First-principles data

WAs2 [I4/mcm]
functional: DFT (PBEsol)
C33: 256.2 GPa
C44: 76.58 GPa
Hill-averaged Poisson ratio: 0.298
longitudinal sound velocity vl (polycrystalline): 5.041 km/s
speed of sound (shear waves, polycrystal): 2.702 km/s
elastic Debye temperature θD: 352.7 K

manganese copper nitride (Mn2Cu2N) [P4/mmm]
functional: DFT (r2SCAN)
calculated E_gap: 0.00 eV

Bi2CF2 [P-3m1]
functional: r2SCAN+rVV10
C44: 45.46 GPa
Hill-averaged Poisson ratio: 0.333

intermetallic Ir4AgCu [Amm2], uniaxial [010] strain of +1.2%
functional: hybrid DFT (HSE06)
calculated E_gap: 0.00 eV

CaGe3Te4 [Pm]
functional: r2SCAN-L
ΔHf: -0.46 eV/atom

LiBaTeF [P4/nmm]
functional: PET-MAD-S 1.6+D3(BJ) (machine-learned potential)
lowest ω_opt(Γ) (< 0 if imaginary): 73.33 cm⁻¹

titanium palladium nickel silicide (Ti2PdNiSi4) [Pm], uniaxial [010] strain of -2.4%
functional: DFT (r2SCAN)
a: 4.996 Å
b: 3.737 Å
lattice parameter c: 5.875 Å
density: 5.668 g cm⁻³
average nearest-neighbor distance: 2.439 Å
shortest bond length from Si to its first coordination sphere: 2.365 Å

potassium sodium tantalum oxide (KNaTa2O6) [Amm2], +1.5% (100) biaxial strain
functional: HSE06@PBE
calculated E_gap: 4.14 eV

yttrium palladium antimonide (YPdSb2) [P4/nmm]
functional: DFT (PBEsol)
bulk modulus B0: 77 GPa

intermetallic Co2PtCu [P4mm], keeping the Co2NiCu lattice
functional: hybrid DFT (HSE06)
calculated E_gap: 0.00 eV

magnesium cadmium telluride (MgCd3Te4) [Amm2]
functional: hybrid DFT (HSE06)
atomic volume: 34.9 Å³/atom

K2In2S3Te [C2], +1% biaxial strain in the (010) plane
functional: DFT (r2SCAN)
E_strain: 0.733 meV/atom
average in-plane normal stress (+ tensile, − compressive): 0.401 GPa

YSc4Ir5 [P4/mmm]
functional: DFT (PBEsol)
ΔHf: -0.95 eV/atom

MgTe [R3m]
functional: hybrid DFT (HSE06)
a: 4.575 Å
lattice parameter c: 33.53 Å
density: 3.736 g cm⁻³
average nearest-neighbor distance: 2.798 Å
lab value: MgTe (phase not stated): density 3.86 g/cm³ (hexagonal)

PtCuPS2 [Cmc21]
functional: DFT (PBEsol)
Voigt–Reuss–Hill shear modulus: 52.05 GPa
Hill Young's modulus EH: 138.4 GPa
Hill-averaged Poisson ratio: 0.330
longitudinal sound velocity vl (polycrystalline): 5.325 km/s
speed of sound (shear waves, polycrystal): 2.683 km/s
elastic Debye temperature θD: 353.7 K

intermetallic Ag5Cu3 [I4mm]
functional: SCAN+rVV10
density of electronic states g(E) within roughly 0.2 eV on either side of the Fermi level: 0.243 states/eV per atom

Ag2SiSe2S [Cmc21]
functional: vdW-DF2
atomic volume: 26.3 Å³/atom

iron iridium manganese silicide (Fe4IrMnSi2) [P-4m2]
functional: DFT-LDA
ΔHf: -0.36 eV/atom

yttrium nitride (Y4N3) [R-3m], pressurized to 16 GPa
functional: rSCAN
remark: doubtful: the average over energy may be far from the value at the Fermi level itself, and can even change the other way
density of electronic states g(E) within roughly 0.2 eV on either side of the Fermi level: 0.226 states/eV per atom

ZrMoCN [R3m]
functional: DFT (PBEsol)
density of electronic states g(E) within roughly 0.2 eV on either side of the Fermi level: 0.365 states/eV per atom
mean magnitude of the group velocity on the Fermi surface: 5.078 10⁵ m/s

Mg8SeTe7 [Fmm2]
functional: DD-RSH-CAM
calculated lowest direct band-gap energy E_dir: 3.530 eV

intermetallic Hf5Ru4Co [P4/mmm]
functional: HSE12s
density of electronic states g(E) within roughly 0.2 eV on either side of the Fermi level: 0.226 states/eV per atom

intermetallic SrAuBi [P-6m2]
functional: DFT (r2SCAN)
C13: 13.44 GPa
C33: 65.17 GPa
C44: 12.80 GPa
Hill-averaged Poisson ratio: 0.316
longitudinal sound velocity vl (polycrystalline): 2.872 km/s
speed of sound (shear waves, polycrystal): 1.489 km/s

Ga4TeSe2S [P3m1]
functional: DFT-LDA
calculated E_gap: 0.25 eV

intermetallic Li3ScBi2 [P-3m1], keeping the Li3YBi2 lattice
functional: hybrid DFT (HSE06)
calculated E_gap: 0.00 eV

WTeO6 [Cmmm], -1.6% (100) biaxial strain
functional: PET-MAD-S 1.6 (machine-learned potential)
E_strain: 12.10 meV/atom
average in-plane normal stress (+ tensile, − compressive): -8.393 GPa

intermetallic Y4CuZn [P4/mmm]
functional: DFT (PBEsol)
density of electronic states g(E) within roughly 0.2 eV on either side of the Fermi level: 1.344 states/eV per atom

intermetallic CuCo3 [P-6m2]
functional: DFT (PBEsol)
remark: doubtful: the average over energy may be far from the value at the Fermi level itself, and can even change the other way
density of electronic states g(E) within roughly 0.2 eV on either side of the Fermi level: 0.986 states/eV per atom

C14H14I2N2OZn [P-1]
functional: evGW0@r2SCAN
calculated lowest direct band-gap energy E_dir: 4.364 eV

BaZnGa2Cd [I-4m2]
functional: DFT (r2SCAN)
atomic volume: 23.6 Å³/atom

intermetallic Ti3V2Hf3 [Immm], pressurized to 8 GPa
functional: DFT (r2SCAN)
density of electronic states g(E) within roughly 0.2 eV on either side of the Fermi level: 1.655 states/eV per atom

intermetallic Cu3In [Pmmn]
functional: BEEF-vdW
density of electronic states g(E) within roughly 0.2 eV on either side of the Fermi level: 0.339 states/eV per atom